Simulation summary

optB88-vdW predicts that trigonal TaVC2 [No. 143] has an electronic density of states near the Fermi level (within about 0.4 eV) of 0.488 states/eV per atom.
PBEsol predicts that Ni at the Co position (Ni_Co) (11-fold site) in monoclinic Sn2Co2Cu [No. 13] (1 in every 12 substituted) (remark: doubtful: it relaxed to a cell whose proportions differ from the given one's by over 8%) has an electronic density of states near the Fermi level (within about 0.4 eV) of 0.714 states/eV per atom, a spin polarization near the Fermi level of -5.94 %, a total spin moment m_s of the cell of 1.691 Bohr magnetons and a largest on-site spin moment of 0.390 Bohr magnetons.
HSE12s predicts that trigonal Ga6Hf10C [No. 162] has an electronic density of states near the Fermi level (within about 0.4 eV) of 0.528 states/eV per atom.
PBEsol predicts that IrRh2Pt [P4/mmm] has an electronic density of states near the Fermi level (within about 0.4 eV) of 1.196 states/eV per atom.